First-principles data

When a zinc dopant on a nickel site (site 1 of 3) in Co₂PdNi₃ [P3m1] (under -3% of biaxial strain in the (0001) plane, 16.7% Zn) is calculated with PBEsol, the unit-cell edge length a is 2.449 Å, the cell length c is 12.54 Å, the ⟨d⟩ from the doped site to its 12 NNs is 2.542 Å and the volumetric strain based on volume per atom is 0.922 %.